Calculated properties

Crystal & Symmetry & Method & Shear modulus [GPa] & Young's modulus [GPa] & Poisson ratio & Density [g/cm³] & Hydrostatic bulk modulus [GPa] & Universal anisotropy index & observed \\
\hline
V6Si5 & Ibam & r2SCAN & 131 & 315 & 0.21 & 5.21 & 178 & 0.09 & V6Si5 (Ti6Ge5 type, Immm): density 5.09 g/cm³ \\
Zn6InGa2 & P4/mmm & r2SCAN & 15.2 & 42.5 & 0.40 & 7.11 & 68.9 & 3.0 & - \\
Co3Ni & Pm-3m & r2SCAN & 86.1 & 228 & 0.32 & 9.14 & 213 & 4.5 & - \\
chromium trioxide & Ama2 & r2SCAN+rVV10 & 10.1 & 26.3 & 0.31 & 3.02 & 19.5 & 5.3 & density 2.82 g/cm³ (orthorhombic, X-ray) \\
Y6Si2Te3S & C2/m & r2SCAN+rVV10 & 46.1 & 114 & 0.23 & 5.27 & 71.5 & 0.86 & - \\
Rh2IrSn4 & C2/m & r2SCAN & 32.6 & 88.1 & 0.35 & 9.84 & 93.0 & 4.5 & - \\
Ba2SmReO6 & Fm-3m & r2SCAN & 61.3 & 162 & 0.32 & 7.70 & 151 & 0.32 & - \\
CrTiVTe4 & Cm & r2SCAN & 27.1 & 69.1 & 0.27 & 6.19 & 50.5 & 0.76 & - \\
La3CuO6 & P2/m & r2SCAN & 53.3 & 141 & 0.32 & 6.44 & 126 & 1.1 & - \\
Ti5RhPt2 & P-4m2 & r2SCAN & 81.0 & 213 & 0.31 & 9.88 & 189 & 0.24 & - \\
palladium(II) selenide & P42/mmc & r2SCAN & 13.8 & 39.4 & 0.43 & 7.04 & 82.0 & 4.8 & PdSe (P42/m): density 7.8 g/cm³ \\
CaNi6As4 & P-6m2 & r2SCAN & 55.2 & 147 & 0.33 & 7.64 & 147 & 0.02 & - \\
Mg2Al2Se3S2 & P-3m1 & r2SCAN+rVV10 & 23.6 & 59.5 & 0.26 & 3.39 & 38.1 & 1.6 & - \\
GaAlP2 & R3m & r2SCAN & 54.4 & 136 & 0.25 & 3.22 & 89.0 & 0.46 & - \\
magnesium thioaluminate & Pnma & r2SCAN & 38.6 & 98.0 & 0.27 & 2.55 & 70.4 & 0.33 & - \\
YMgRh4Al2 & P4/mmm & r2SCAN & 74.3 & 193 & 0.30 & 7.93 & 160 & 0.10 & - \\